First-principles data

HSEsol predicts that PtNi₅ (P6̄m2) (+1.5% biaxial strain in the (0001) plane) has a density of electronic states g(E) within roughly 0.2 eV on either side of the Fermi level of 0.374 states/eV per atom, a spin polarization P close to the Fermi level of -32.47 % and a largest atomic spin magnetic moment of 1.290 Bohr magnetons.
WC gives 6H-silicon carbide a calculated lowest direct band-gap energy E_dir of 3.055 eV. Experimentally, SiC (3C, F-43m) has a smallest direct gap of 6.0 eV (298 K).
DFT-r2SCAN predicts that Cd₂GeO₄ (cadmium orthogermanate) (C2/m) (on the lattice of Cd2HfO4) has a calculated lowest direct band-gap energy E_dir of 0.633 eV.
DFT-HSE06 predicts that LaMnCo₂ (R3̄m) (remark: doubtful: it relaxed to a cell whose proportions differ from the given one's by over 8%) has a density of electronic states g(E) within roughly 0.2 eV on either side of the Fermi level of 0.544 states/eV per atom, a spin polarization P close to the Fermi level of -41.48 % and a largest atomic spin magnetic moment of 4.321 Bohr magnetons.